DFT results

| formula | symmetry | method | effective mass of electrons [m_0] |
|---|---|---|---|
| ScAg2AsS4 | P2/m | DFT (r2SCAN) | 0.20 |